| Formula | Space group | System | Functional | Mean surface energy [J/m²] | Mean tensile surface stress averaged over directions [N/m] |
|---|---|---|---|---|---|
| theta-tantalum mononitride(10-10) | P-6m2 | Ta-terminated, with N beneath and, on the other side, N-terminated, with Ta beneath | DFT (r2SCAN) | 3.08 | 6.5 |